DFT results

r²SCAN gives the 99Ru Mössbauer parameters of intermetallic V$_5$Ru$_6$In in Immm a mean isomer shift δ with respect to metallic ruthenium of -0.08 mm/s. r²SCAN predicts that the 99Ru Mössbauer parameters of intermetallic Ti$_4$Ru$_3$Pt in Pmmm has a mean isomer shift δ with respect to metallic ruthenium of -0.01 mm/s. r²SCAN predicts that Ru-99 Mossbauer data on Zr2Ru5ZnB2 in #127 has a mean isomer shift δ with respect to metallic ruthenium of -0.23 mm/s. r²SCAN predicts that the 99Ru Mössbauer spectrum of V4Ru5Si in P4/mmm has a mean isomer shift δ with respect to metallic ruthenium of -0.04 mm/s. r²SCAN predicts that the 99Ru Mössbauer spectrum of Nb2MoRu5B2 in P4/mbm has a mean isomer shift δ with respect to metallic ruthenium of -0.08 mm/s. r²SCAN gives the 99Ru Mössbauer parameters of intermetallic Y$_4$Ru$_3$Ga in P4/mmm a mean isomer shift δ with respect to metallic ruthenium of -0.14 mm/s. r²SCAN predicts that the 99Ru Mössbauer parameters of intermetallic Sc$_7$Ru$_3$ in C2/m has a mean isomer shift δ with respect to metallic ruthenium of 0.05 mm/s. r²SCAN gives the 99Ru Mössbauer spectrum of FeRu5Ga4 in P4/mmm a mean isomer shift δ with respect to metallic ruthenium of -0.49 mm/s. r²SCAN predicts that the 99Ru Mössbauer spectrum of Ba4SrRu3O12 in P63mc has a mean isomer shift δ with respect to metallic ruthenium of -0.04 mm/s. r²SCAN predicts that the 99Ru Mössbauer parameters of dysprosium ruthenium silicide (Dy$_3$Ru$_4$Si$_{12}$) in Cmce has a mean isomer shift δ with respect to metallic ruthenium of -0.28 mm/s. r²SCAN gives the 99Ru Mössbauer parameters of hafnium ruthenium silicide (HfRuSi$_2$) in Immm a mean isomer shift δ with respect to metallic ruthenium of -0.30 mm/s. r²SCAN gives the 99Ru Mössbauer spectrum of La2Ru4IrB4 in Fmmm a mean isomer shift δ with respect to metallic ruthenium of -0.14 mm/s. r²SCAN predicts that the 99Ru Mössbauer parameters of La$_4$FeRu$_3$As$_4$O$_4$ in P$\bar{4}$m2 has a mean isomer shift δ with respect to metallic ruthenium of -0.48 mm/s. r²SCAN gives the 99Ru Mössbauer spectrum of CrRu3 in Imm2 a mean isomer shift δ with respect to metallic ruthenium of 0.07 mm/s. r²SCAN gives the 99Ru Mössbauer parameters of intermetallic Y$_2$Ru$_3$Sn$_5$ in Ibam a mean isomer shift δ with respect to metallic ruthenium of -0.60 mm/s. r²SCAN gives the 99Ru Mössbauer parameters of Zr$_2$Ru$_5$B$_2$P in P4/mbm a mean isomer shift δ with respect to metallic ruthenium of -0.28 mm/s. r²SCAN gives the 99Ru Mössbauer spectrum of Nb5Ru6Sn in Immm a mean isomer shift δ with respect to metallic ruthenium of -0.11 mm/s. r²SCAN gives the 99Ru Mössbauer parameters of intermetallic Hf$_4$NiRu$_3$ in Pmmm a mean isomer shift δ with respect to metallic ruthenium of -0.03 mm/s. r²SCAN predicts that the 99Ru Mössbauer parameters of intermetallic Ti$_4$Ru$_5$Sn in P4/mmm has a mean isomer shift δ with respect to metallic ruthenium of -0.14 mm/s. r²SCAN predicts that the 99Ru Mössbauer parameters of intermetallic Ti$_4$Ru$_3$Al in Pmmm has a mean isomer shift δ with respect to metallic ruthenium of 0.05 mm/s. r²SCAN predicts that the 99Ru Mössbauer parameters of scandium zirconium ruthenium silicide (Sc$_2$ZrRu$_5$Si$_2$) in P4/mbm has a mean isomer shift δ with respect to metallic ruthenium of -0.27 mm/s. r²SCAN gives the 99Ru Mössbauer parameters of intermetallic Ti$_3$NbRu$_4$ in Pmmm a mean isomer shift δ with respect to metallic ruthenium of 0.03 mm/s. r²SCAN gives the 99Ru Mössbauer spectrum of TaRu3 in R-3m a mean isomer shift δ with respect to metallic ruthenium of 0.02 mm/s. r²SCAN gives the 99Ru Mössbauer spectrum of SrRuO3 in C2/c a mean isomer shift δ with respect to metallic ruthenium of -0.28 mm/s.